Simulation summary

formula, space group, system, theory, remark, density of states within about 0.2 eV of the Fermi energy [states/eV per atom]
ordered ThSi0.5Ge0.5, -, "slab model of the (010) surface, thickness: approx. 12 Å, indexing: ordered cell, substitution: Zr for outermost Th", DFT (PBEsol), -, 1.043
TiSi2, -, "(001) film, about 7 Å thick", DFT (r2SCAN), -, 0.419
ordered Hf0.5Zr0.5(11-20) surface, No. 187, 9.5 Å thin film, DFT (r2SCAN), doubtful, 0.604
MoPtNi, Imm2, "(100) surface, 5.4 Å film", DFT (PBEsol), -, 0.787
Ta2Nb2BC(10-10) surface, No. 164, 10.8 Å thin film, rev-vdW-DF2, -, 0.710
WP, -, "slab model of the (100) surface, thickness ≈ 11 Å", revPBE, -, 0.467
Ag, Fm-3m, "(001) surface, 10.4 Å film", DFT-LDA, -, 0.265
CuO(101) surface, No. 131, 10.2 Å thin film, PW91, -, 0.626